Calculated properties

- La8RuIn2 in C2/m: r²SCAN volume 32 Å³ per atom
- monoclinic C8H11ClCoN3O5P in C2/m, no. 12: r²SCAN+rVV10 volume 10 Å³ per atom
- monoclinic Cl3 Pm1 Y1 in C2/m, no. 12: r²SCAN+rVV10 volume 27 Å³ per atom
- TiNiRuIr in Pmmm: r²SCAN volume 13 Å³ per atom
- CsCrOsO6 in P312: r²SCAN volume 17 Å³ per atom
- orthorhombic Co3 Fe1 in Pnma, no. 62: r²SCAN volume 11 Å³ per atom
- cubic Al1 Cs2 F6 in Fm-3m, no. 225: r²SCAN volume 20 Å³ per atom
- cubic F3 N1 Sr3 in Pm-3m, no. 221: r²SCAN volume 19 Å³ per atom